Computed values

amorphous HfO2 with 6.7 OH per nm², HfCl4 adsorbed on a full inhibitor layer of 3-hexyne (bound by hexyne + H* → C6H11*; 2.5 per nm²), 1.19 nm² cell, gas at 10 Pa by transition-state theory on HSE06-D3(BJ)//r2SCAN+rVV10 (remark: not checked against measurements; one patch of a glass that a learned potential made; with estimated vibrations) → log10 θ_eq of the intact molecule at 250 °C, neglecting reactions 0.0
bare Cu(111) surface, tricarbonyl(trimethylenemethane)ruthenium adsorbed on a full inhibitor layer of aniline (bound by aniline → C6H6N* + ½ H2; 5.4 per nm²), less one molecule per cell,, 1.48 nm² supercell, gas pressure 10 Pa by transition-state theory on optB88-vdW//r2SCAN+rVV10 (remark: not checked against measurements; with estimated vibrations) → log10 θ_eq of the intact molecule at 250 °C, neglecting reactions -8.3
clean TiN(100), pentanenitrile adsorbed, 1.16 nm² supercell, gas pressure 10 Pa by transition-state theory on rev-vdW-DF2//r2SCAN+rVV10 (remark: not checked against measurements) → log10 θ_eq of the intact molecule at 250 °C, neglecting reactions -5.2
bare W(110) surface, methoxo(methyl)bis(methylcyclopentadienyl)hafnium adsorbed on a full inhibitor layer of trimethoxy(propyl)silane (bound by Si(nPr)(OMe)3 → SiC5H13O2* + CH2O* + ½ H2; 2.0 per nm²), less one molecule per cell,, 1.48 nm² supercell, gas pressure 10 Pa by transition-state theory on optB88-vdW//r2SCAN+rVV10 (remark: not checked against measurements; the reference layer relaxed to a lower form; with estimated vibrations) → log10 θ_eq of the intact molecule at 250 °C, neglecting reactions -1.0
amorphous Si3N4 with 4.3 NH2 and 4.3 NH per nm², (ethylcyclopentadienyl)(pyrrolyl)ruthenium adsorbed on a full inhibitor layer of acetic acid (bound by AcOH + NH2* → C2H3O2* + NH3; 4.3 per nm²), less one molecule per cell,, 1.16 nm² cell, gas at 10 Pa by transition-state theory on rev-vdW-DF2//r2SCAN+rVV10 (remark: not checked against measurements; one patch of a glass that a learned potential made; the slab has a lower form; with estimated vibrations) → log10 θ_eq of the intact molecule at 250 °C, neglecting reactions -6.2
amorphous Al2O3 with 7.2 OH per nm², bis(cyclopentadienyl)dihydridomolybdenum adsorbed on a full inhibitor layer of acetylacetone (enol) (bound by Hacac + OH* → C5H7O2* + H2O; 3.6 per nm²), less one molecule per cell,, 1.11 nm² cell, gas at 10 Pa by transition-state theory on rev-vdW-DF2//r2SCAN+rVV10 (remark: not checked against measurements; one patch of a glass that a learned potential made; the slab has a lower form; with estimated vibrations) → log10 θ_eq of the intact molecule at 250 °C, neglecting reactions -8.3
amorphous Si2N2O with 1.7 NH2, 3.4 OH and 3.4 NH per nm², (dimethylamino)trimethylsilane adsorbed, 1.18 nm² cell, gas at 10 Pa by transition-state theory on HSE06-D3(BJ)//r2SCAN+rVV10 (remark: not checked against measurements; one patch of a glass that a learned potential made; the slab has a lower form) → log10 θ_eq of the intact molecule at 250 °C, neglecting reactions -6.5
amorphous SiO2 film surface with an areal OH density of 4.1/nm², RuO4 adsorbed on a full inhibitor layer of 2,2,6,6-tetramethyl-3,5-heptanedione (enol) (bound by Hthd + OH* → C11H19O2* + H2O; 1.4 per nm²), less one molecule per cell,, 1.45 nm² supercell, gas pressure 10 Pa by transition-state theory on HSE06-D3(BJ)//r2SCAN+rVV10 (remark: not checked against measurements; one patch of a glass that a learned potential made; the slab has a lower form; with estimated vibrations) → log10 θ_eq of the intact molecule at 250 °C, neglecting reactions -6.5